r2SCAN predicts that VTaC₂ (space group P4/mmm, No. 123) has a lattice constant a of 3.074 Å and a lattice constant c of 4.323 Å.

PBE predicts that the (110) facet of TaB (space group Fm3̄m, No. 225) (thickness t = 11.4 Å) has a density of states within about 0.2 eV of the Fermi level of 0.540 states/eV per atom.

r2SCAN gives a neutral O vacancy defect (site 2 of 4) in CuGaW₂O₈ (space group P2, No. 3) (supercell size: 24 atoms, reference: pure elements) (remark: doubtful: it includes the strain energy of another functional's geometry) a formation energy of 5.0 eV.

PBEsol predicts that a (101̄0)-cut slab of FeSe (approximately 10 Å thick) has a work function of 5.0 eV.

PBE gives the (010) facet of Mg₂ZnO₃ (space group Immm, No. 71) (thickness t = 6.4 Å) a surface energy of 0.8 J/m².

PBEsol gives ZrWN₂ (space group P6̄m2, No. 187) (remark: doubtful: it includes the strain energy of another functional's geometry) a formation energy of -0.9 eV per atom.

PBE predicts that ordered Mg₀.₂₅Cd₀.₂₅Zn₀.₅O (space group Pm, No. 6) has a mean electron effective mass of 0.19 electron masses.

PET-MAD-S 1.6 (machine-learned potential) predicts that ZrNbN₂ (space group P6̄m2, No. 187) has a volume of 11 Å³ per atom.

LDA predicts that a substitutional Fe impurity at the Mg site in MgO (space group P4₂/mnm, No. 136) (1/16 substitution) has a lattice constant a of 5.442 Å, a lattice constant c of 3.249 Å, a mean distance from the doped site to its 4 nearest neighbours of 1.974 Å and a change in volume per atom of 0.062 %.

PBEsol predicts that a neutral O vacancy in stishovite (SiO2) (space group P42/mnm) (24-atom cell) has a mean outward shift of the defect site's first shell of neighbours of -0.051 Å and a largest shift of a host atom of 0.080 Å.

optB88-vdW predicts that the (010) facet of Zr₂NbCN₂ (space group Imm2, No. 44) (thickness t = 9.1 Å) has a density of states within about 0.2 eV of the Fermi level of 0.355 states/eV per atom.

r2SCAN predicts that CoNiSi₂ (space group P2₁, No. 4) has a density of states within about 0.4 eV of the Fermi level of 0.356 states/eV per atom.

PET-OMat-S (machine-learned potential) gives Cd₂HgS₂Se (space group P3m1, No. 156) a lowest optical phonon at the zone centre (negative if imaginary) of 26.95 cm⁻¹.

PBEsol predicts that the (010) facet of W₂MoGeSi₅ (space group Cm, No. 8) (thickness t = 9.1 Å) has a work function of 4.4 eV.

PBE gives the (110) facet of rock-salt MgSe (space group Fm3̄m, No. 225) (thickness t = 7.8 Å) an electron affinity of 3.8 eV.

PBE predicts that a substitutional Zn impurity at the Al site in ScIn₂AlO₆ (space group R3, No. 146) (1/4 substitution) has a lattice constant a of 5.352 Å, a lattice constant c of 14.27 Å, a mean distance from the doped site to its 6 nearest neighbours of 2.100 Å and a change in volume per atom of 1.662 %.

PBE gives the (010) surface of TiRuO4 (space group Cmmm) (13.3 Å film) a density of states within about 0.2 eV of the Fermi level of 0.500 states/eV per atom, a spin polarisation near the Fermi level of -20.65 % and a largest spin moment on one atom of 0.934 μB.

optB88-vdW gives a substitutional Ru atom in fcc Pd (1/27 substitution) a density of states within about 0.4 eV of the Fermi level of 1.590 states/eV per atom.

PBEsol gives a neutral Li vacancy defect in LiAg₃O₂ (space group Ibam, No. 72) (supercell size: 24 atoms, reference: pure elements) (remark: doubtful: it includes the strain energy of another functional's geometry) a formation energy of 3.8 eV.

LDA predicts that the (100) surface of TiTaGe2Si2 (space group C2) (10.6 Å film) has a density of states within about 0.2 eV of the Fermi level of 0.505 states/eV per atom.

LDA gives a neutral Si vacancy defect in ordered Sn₀.₅Si₀.₅O₂ (space group Cmmm, No. 65) (+1.5% biaxial strain in the (010) plane ({110} in the parent tetragonal cell), 24-atom supercell) a calculated widest gap near the Fermi level of 1.706 eV and a calculated gap between filled and empty levels of 0.000 eV.

rSCAN predicts that the (11-20) surface of GaAlAsSb (space group R3m) (12.6 Å film) has an electron affinity of 4.2 eV.

PBEsol gives the (001) facet of ZnAl₂ (space group Immm, No. 71) (thickness t = 4.2 Å) a density of states within about 0.2 eV of the Fermi level of 0.443 states/eV per atom.

MACE-MPA-0 (machine-learned potential) gives Pd₄Se₃O (space group I4̄2m, No. 121) a volume of 19 Å³ per atom.